Simulation summary

Compound & Space group & Case & Theory & Remark & Result \\
\hline
vanadium disilicide (VSi2) & P6222 & shear displacement of 1/3[2-1-10] across the (01-10) slip plane, glide plane in the 0.64 Å interlayer gap & DFT-r2SCAN & not checked against measurements; this method probably overstates the magnetism & unstable stacking fault energy γ_usf with relaxation only normal to the slip plane 2929 mJ/m²; position of the unstable stacking fault as a fraction of the slip vector (normal relaxation only) 0.25; ideal shear strength (atoms relaxed only normal to the slip plane) 42.52 GPa \\
indium mononitride (InN) & P63mc & shear displacement of 1/3[-12-10] across the (10-10) slip plane, glide-plane interlayer distance 2.01 Å, compressed 3% perpendicular to the slip plane, enthalpy at that constant normal stress & DFT-r2SCAN & not checked against measurements & unstable stacking fault energy γ_usf with relaxation only normal to the slip plane 1581 mJ/m²; position of the unstable stacking fault as a fraction of the slip vector (normal relaxation only) 0.5; ideal shear strength (atoms relaxed only normal to the slip plane) 14.72 GPa \\
elemental tantalum (Ta) & Im-3m & shear displacement of 1/2[1-11] across the (110) slip plane, 2% biaxial compressive strain in the plane & DFT-r2SCAN & not checked against measurements & unstable stacking fault energy γ_usf with relaxation only normal to the slip plane 742 mJ/m²; position of the unstable stacking fault as a fraction of the slip vector (normal relaxation only) 0.5; ideal shear strength (atoms relaxed only normal to the slip plane) 8.44 GPa \\
nickel disilicide (NiSi2) & Fm-3m & shear displacement by [100] across the (001) plane, interplanar spacing at the slip plane 1.39 Å, 3% tensile strain normal to the slip plane, work against the constant normal stress included & PBEsol on r2SCAN geometries & not checked against measurements & unstable stacking fault energy γ_usf with relaxation only normal to the slip plane 1471 mJ/m² \\